TiSnO$_4$ in Pmn2$_1$, neutral vacant Sn site, 24-atom cell; DFT (PBEsol); computed widest gap near the Fermi level 1.884 eV; computed gap between filled and empty levels 0.000 eV
SiO$_2$(010) surface in Pna2$_1$, 14.3 Å film; DFT (PBE); ionization energy 8.06 eV; vs measured: SiO2 (amorphous): ionisation energy 9.4 eV
MoO$_3$-II in P2$_1$/m; vdW-DF2 (remark: doubtful); hole mass (harmonic mean over directions) 1.865 m_e
NiB(001) surface in Cmcm, 10.4 Å film; DFT (PBE) (remark: doubtful: it includes the strain energy of another functional's geometry); surface energy 2.44 J/m2